formula & case & theory & remark & O 1s binding energy (referenced to the vacuum level of the adsorbate-free surface, calibrated to one measured line) [eV] & ΔEB(O 1s) relative to the substrate line [eV] \\
\hline
amorphous SiO₂ surface at a coverage of 4.1 Si-CH₃ groups per nm² & O atom (in a molecule with no bond to the surface; bonded to C and Hf) of intact adsorbed Hf(MeCp)2Me(OMe), areal coverage of 0.69 per square nanometer & PBEsol ΔSCF on r2SCAN+rVV10 geometries & its lab check passed, but had no case like this; one small patch, and a learned potential made the glass & 535.81 & -1.49 \\